First-principles data

WC gives the (001) surface of theta-CuGa2 (P4/mmm) (11.5 Å film) (remark: doubtful: it includes the strain energy of another functional's geometry) a surface energy per unit area of 1.06 J m⁻².
r2SCAN predicts that the orthorhombic Bi2OSr3(110) surface (Cmcm) (11.3 Å film) has a work function φ of 2.13 eV.